| Crystal | Symmetry | Case | Functional | Result |
|---|---|---|---|---|
| cubic VGe (vanadium germanide) | #198 | (001) facet, thickness t = 7.2 Å | rMS-RPBEl | work function 4.11 eV |
| rhombohedral KIrSe2 (potassium iridium selenide) | #166 | (11-20) facet, thickness t = 5.8 Å | DFT-PBEsol | calculated band-gap energy 0.00 eV |